DFT results

Q: What does HSE06 give for CsOH (caesium hydroxide) in Pnma?
A: The calculated smallest direct band-gap energy Eg,dir is 5.43 eV.

Q: What does HSE06 give for Cs2NaSbI6 in P21/c?
A: The calculated smallest direct band-gap energy Eg,dir is 2.93 eV.

Q: What does HSE06 give for Sr3SnSe4 in Pmm2?
A: The calculated smallest direct band-gap energy Eg,dir is 2.17 eV.

Q: What does HSE06 give for LaTeI in P21/c?
A: The calculated smallest direct band-gap energy Eg,dir is 2.42 eV.

Q: What does r2SCAN+rVV10 give for Li2MgCl4 in Imma?
A: The calculated smallest direct band-gap energy Eg,dir is 6.24 eV.

Task: estimate the r2SCAN result for Na3VO4 (trisodium orthovanadate) in Pmn21.
Answer: calculated smallest direct band-gap energy Eg,dir 4.55 eV

Task: estimate the HSE06 result for BaLaI5 in P21/m.
Answer: calculated smallest direct band-gap energy Eg,dir 3.15 eV

Q: What does HSE06 give for InSnF3 in P-1?
A: The calculated smallest direct band-gap energy Eg,dir is 3.15 eV.

Q: What does HSE06 give for K2PtF4 in C2/m?
A: The calculated smallest direct band-gap energy Eg,dir is 4.89 eV.

Task: estimate the HSE06+D3 result for Nb6Mo3O18(SeO3)4(SeO4)2 in C2.
Answer: calculated smallest direct band-gap energy Eg,dir 4.08 eV, volumetric mass density 4.31 g/cm3 and ΔE vs. competing phases 50 meV per atom

Task: estimate the HSE06 result for Ca3AlP3 in Cmce.
Answer: calculated smallest direct band-gap energy Eg,dir 1.88 eV

Task: estimate the HSE06 result for NaLuO2 in P63mc.
Answer: calculated smallest direct band-gap energy Eg,dir 5.45 eV

Q: What does HSE06 give for Ba2CuO2Cl in R-3m?
A: The calculated smallest direct band-gap energy Eg,dir is 3.88 eV.

Q: What does HSE06 give for LiIO3 in P63?
A: The calculated smallest direct band-gap energy Eg,dir is 5.22 eV.

Task: estimate the HSE06 result for YBi2O4Br in P4/mmm.
Answer: calculated smallest direct band-gap energy Eg,dir 2.82 eV

Task: estimate the HSE06 result for AgAl5Se8 in F-43m.
Answer: calculated smallest direct band-gap energy Eg,dir 1.43 eV